DFT results

Formula & Symmetry & System & Theory & Remark & Result \\
\hline
Ba$_{2}$N$_{9}$Zr$_{6}$ & P-31m, trigonal & - & PBEsol & - & shear modulus μ 91 GPa; elastic modulus (E) 229 GPa \\
HfN$_{2}$Zn & P6$_{3}$mc, hexagonal & - & r2SCAN & - & calculated density 9.36 g/cm3; signed distance to the hull of all other phases (positive above) -66 meV atom⁻¹; cohesive energy of the solid 5.52 eV/atom \\
Be$_{5}$Cu$_{12}$Ge$_{6}$PbSe$_{24}$ & C2, monoclinic & - & HSE06 & - & calculated density 5.46 g/cm3; signed distance to the hull of all other phases (positive above) 41 meV atom⁻¹ \\
NbXeF7 & P21/c & - & r2SCAN+rVV10 & - & formation enthalpy -2.5 eV/atom \\
(100)-oriented AsGa$_{4}$PS$_{3}$ surface & Pca2$_{1}$, orthorhombic & - & r2SCAN+rVV10 & - & ionization potential (IP) 6.2 eV \\
AlAsO$_{6}$Ti & P321, trigonal & - & r2SCAN & - & magnetization M 0.0 μB per atom \\
TiTa2S9 & P21/m & - & r2SCAN+rVV10 & - & magnetization M 0.0 μB per atom \\
S$_{6}$TeZn$_{5}$ & P4$_{2}$/mmc, tetragonal & - & r2SCAN+rVV10 & - & calculated density 4.30 g/cm3; signed distance to the hull of all other phases (positive above) 48 meV atom⁻¹; cohesive energy of the solid 3.21 eV/atom \\
CoCu$_{4}$I$_{5}$ & P1, triclinic & - & r2SCAN & the magnetic order is undecided & maximum magnetic moment on an individual atom 1.84 Bohr magnetons; saturation magnetisation μ_0M_s 0.09 T; E(lowest non-FM order) − E(FM) 0.0 meV per magnetic atom \\
Ti2IrIn & I4/mmm & - & r2SCAN & - & calculated density 9.51 g/cm3; signed distance to the hull of all other phases (positive above) 47 meV atom⁻¹; cohesive energy of the solid 5.31 eV/atom; Fermi-level density of states 0.56 per eV per atom \\
(10-11)-oriented alpha-MnTe surface & P6$_{3}$/mmc, hexagonal & - & r2SCAN & may be polar & specific surface energy 0.6 J m⁻² \\
(111)-oriented Al$_{4}$CoZn$_{2}$ surface & Cmcm, orthorhombic & slab: large & BEEF-vdW, on RPBE's structures & - & E$_{ads}$(Cl) from BEEF-vdW -1.61 eV; BEEF-vdW-computed energy of adsorption for OH -1.56 eV; ΔΔE_ads(Cl − OH) from DFT with BEEF-vdW -0.05 eV \\